Q: What does mBJ give for macedonite (PbTiO3) (+2.4% biaxial strain parallel to (001), zero out-of-plane strain)?
A: The calculated band gap is 2.33 eV.

Task: estimate the PBE0 result for Mg3Cd5Se2Te6 [R3m].
Answer: calculated band gap 2.15 eV

Q: What does DFT (LDA) give for rock salt CaS [Fm-3m, no. 225]?
A: The calculated band gap is 2.08 eV.
In the lab, it shows a band gap of 4.41 eV.

Task: estimate the GFN1-xTB (tight binding) result for SiGe [Cm].
Answer: calculated band gap 0.27 eV
In the lab, Si0.5Ge0.5 (alloy, amorphous) shows an optical gap of 1.43 eV (film, hydrogenated a-Si,Ge:H, about 50 at.% Ge, magnetron sputtered, Tauc plot).

Task: estimate the PBE+U result for CuZrMoO6 [P4_2nm, no. 102].
Answer: calculated band gap 1.20 eV

Task: estimate the DFT-PBEsol result for W2MoO9 [Cmmm, no. 65].
Answer: calculated band gap 0.22 eV

Q: What does HSE03 give for VAsBr [Cmmm, no. 65] (P = 1 GPa)?
A: The calculated band gap is 0.00 eV.

Q: What does HSE06@PBE give for Al3InN4 [Pm-3m, no. 221] (P = 9 GPa)?
A: The calculated band gap is 3.54 eV.

Q: What does HSE06@PBE give for beta-Ge3N4 [P6_3/m, no. 176]?
A: The calculated band gap is 3.30 eV.

Q: What does vdW-DF-cx give for Ni2GeSi [Pmn2_1, no. 31] (uniaxial strain ∥ [001]: +1.5%, transverse dimensions constant)?
A: The calculated band gap is 0.00 eV.

Task: estimate the DFT (r2SCAN) result for Ga2AlAs3 [Cc].
Answer: calculated band gap 1.56 eV

Task: estimate the HSE06@PBE result for S [P3_121, no. 152] (+2.25% biaxial strain parallel to (0001), zero out-of-plane strain).
Answer: calculated band gap 2.90 eV
When unstrained S (Fddd) is measured, the band gap is 2.65 eV (direct).